Calculated properties

With RPBE, we obtain for orthorhombic NiGe (space group Pnma) a density of states within about 0.2 eV of the Fermi energy of 0.294 states/eV per atom.
With PBE, we obtain for Fe7Pd (space group Cmmm) (+1% uniaxial strain along [100]) a mean atomic volume of 12.3 Å³ per atom.